DFT results

## TaSr$_{2}$Rb$_{3}$O$_{6}$ (C2/m)
DD-RSH-CAM with spin-orbit coupling results
calculated E$_{g}$: 6.62 eV

## NbSr$_{2}$TlO$_{6}$ (P2$_{1}$/c)
r2SCAN results
calculated E$_{g}$: 2.57 eV

## Ti$_{12}$GeW$_{2}$O$_{32}$ (C2)
HSE06 results
calculated E$_{g}$: 3.87 eV

## ZrGe$_{8}$Si$_{3}$Se$_{24}$ (P1)
G0W0 with spin-orbit coupling results
calculated E$_{g}$: 2.57 eV